DFT results

| Crystal | Space group | Method | Calculated band-gap energy [eV] |
|---|---|---|---|
| tetragonal Zr₃Fe₂Cu | P4/mmm | AM05 | 0.00 |
| cubic Zr₃VNi₈Ga₄ | Pm-3m | r2SCAN meta-GGA | 0.00 |